Calculations on a neutral In vacancy in YPd₉In₂ (P4/mmm, no. 123) (supercell size: 24 atoms) with PBEsol yield a density of states within about 0.4 eV of the Fermi energy of 0.843 states/eV per atom.
Calculations on BaIrIn₄ (Pmma, no. 51) with PBEsol yield a density of states within about 0.4 eV of the Fermi energy of 0.348 states/eV per atom.
With r2SCAN+SOC, we obtain for TiMo₂ (I4/mmm, no. 139) a density of states within about 0.4 eV of the Fermi energy of 0.861 states/eV per atom.
With mBEEF, we obtain for substitutional Sn on the As site in Nb₂BAs (P6₃/mmc, no. 194) (1 out of 8) a density of states within about 0.4 eV of the Fermi energy of 0.310 states/eV per atom.
With HSE06, we obtain for a neutral Pt vacancy in MnFe₂Pt₂Ni₅ (C2/m, no. 12) (supercell size: 30 atoms) a density of states within about 0.4 eV of the Fermi energy of 0.295 states/eV per atom, a spin polarisation near the Fermi level of -34.64 %, a net spin magnetic moment per cell of 45.65 Bohr magnetons and a largest single-site spin moment (m_max) of 3.954 Bohr magnetons.
With PBEsol, we obtain for a neutral Zn vacancy (site 2 of 2) in Pt₁₂AgZn₃ (P4/mmm, no. 123) (supercell size: 32 atoms) a density of states within about 0.4 eV of the Fermi energy of 0.788 states/eV per atom.
Calculations on substitutional Si on the Ga site (site 1 of 3) in Sr₂Ir₃PtGa₄ (P4̄m2, no. 115) (1 out of 16) with BLYP yield a density of states within about 0.4 eV of the Fermi energy of 0.392 states/eV per atom.
Calculations on Nb2Mo2AlC3 (P63/mmc) with optB88-vdW yield a density of states within about 0.4 eV of the Fermi energy of 0.468 states/eV per atom.